{"compound": "monoclinic CsNaRuCl₆", "space_group": "C2", "method": "r2SCAN+rVV10", "closest Ru–Cl contact distance [Å]": 2.33, "closest Na–Cl contact distance [Å]": 2.73, "closest Cs–Cl contact distance [Å]": 3.39}
{"compound": "monoclinic C₁₂H₁₂N₄", "space_group": "C2/c", "method": "r2SCAN+rVV10", "per-atom electron population of the occupied C(2p) states": 2.8, "normalized first moment of the occupied C 2p projected density of states about the VBM [eV]": -5.49, "per-atom electron population of the occupied H(1s) states": 0.6, "normalized first moment of the occupied H 1s projected density of states about the VBM [eV]": -6.89, "per-atom electron population of the occupied N(2p) states": 3.6, "normalized first moment of the occupied N 2p projected density of states about the VBM [eV]": -5.53}